First-principles data

c-Si (Fd-3m) at a substitutional V doping level of 3.9×10²⁰ cm⁻³ (atomic fraction 0.781%), periodically doped with neutral impurities, r2SCAN cell parameters from before doping, excluding SOC
functional: r2SCAN
remark: not checked against measurements
calculated band gap of the undoped host: 0.779 eV

Pca2_1 Hf0.5Zr0.5O2 (010) slab in vacuum (6 cation layers), polarization along c, Hf and Zr in alternating planes, 2×1 cell, clean surfaces, 2 Y substituting for Hf and 1 O vacancy per 53 Å² cell, dopants in the central layers
functional: r²SCAN+rVV10
remark: not checked against measurements; the k-mesh can miss a band edge
ionisation energy (face with the higher vacuum level): 8.08 eV
ionisation energy (face with the lower vacuum level): 7.94 eV
electron affinity (face with the higher vacuum level): 4.47 eV
electron affinity (face with the lower vacuum level): 4.33 eV
calculated band gap (counting any surface states): 3.60 eV

bare Ir(111), ordered monolayer of the thiol C6HF5S (R-SH → RS* + ½ H2, R = pentafluorophenyl)
functional: optB88-vdW on rev-vdW-DF2 geometries
remark: this kind of calculation missed its lab check; at one density or more, a ring has leant over, and binds through its carbons
packing density with the lowest energy per molecule (out of 2.62, 3.14 and 3.93): 2.62 molecules/nm²

amorphous InGaZnO4 with 6.9 OH/nm², band of the In-O stretch of OH bonded to Ga and In (mixed with the skeletal bend at OH bonded to Ga and In; skeletal bend at Mo bonded to Cl and four O; one mode per cell) at the reacting site before the step O-H* + O-MoO2Cl* → (O)2MoO2* + HCl (earlier: MoO2Cl2 binds at O-H and loses Cl as HCl), in-plane cell area of 1.2 nm²
functional: PBEsol
remark: one small patch, and a learned potential made the glass
mean length of the stretching bonds: 2.173 Å

Pca2_1 Hf0.5Zr0.5O2 (100) slab in vacuum (6 cation layers), polar c axis, layer-by-layer Hf/Zr ordering, 3 adsorbed H2O per face per 26 Å² surface unit cell
functional: HSE06 on r²SCAN+rVV10 geometries
remark: not checked against measurements; the bare film is only metastable; some molecules are loosely bound and turn easily; sensitive to the arrangement of H
change in ionisation energy from the bare film (from the bulk band edge, mean of both faces): -1.97 eV

(2×1)-reconstructed Ge(100) surface with each dimer atom capped by a single F, etch step Br2(g) → Br (on a further Ge and a further Ge) + Br (on the site's own Ge), with the surface's Ge-Ge parted, and Ge-F formed (the first reaction of Br2 near the Ge-Ge back bond of (*Ge)2GeF2; once the site has reacted with 1 F2), simulation cell of 1.28 nm²
functional: r²SCAN+rVV10
Br-Br distance at the transition state (a bond that the reaction breaks): 2.59 Å

HfN (Fm-3m), antimony diffusing by the vacancy mechanism, substitutional on the Hf site, paired with a Hf vacancy, chemical potentials limited by the elemental phases or spontaneous vacancy formation, competing compounds neglected
functional: optB86b-vdW on r²SCAN geometries
remark: the same calculation in r2SCAN missed its lab check; diffusion in real samples may be far faster
activation energy of diffusion with equilibrium vacancies (Hf-rich): 5.96 eV
activation energy of diffusion with equilibrium vacancies (N-rich): 4.30 eV

monoclinic HfO2 (P21/c), lutetium substituting for hafnium adjacent to fluorine substituting for oxygen, charge -1, spin 1/2, on the O site with 3 Hf at a mean 2.08 Å, about C1 symmetry, nucleus: O with 4 Hf at 2.12 to 2.29 Å, 2.13 Å from the atom with the most spin
functional: HSE06
principal ¹⁷O hyperfine value (smallest in size): 2.24 MHz
principal ¹⁷O hyperfine value (middle in size): 3.55 MHz
principal ¹⁷O hyperfine value (largest in size): -18.5 MHz
core-polarization part of the isotropic ¹⁷O hyperfine coupling: 4.16 MHz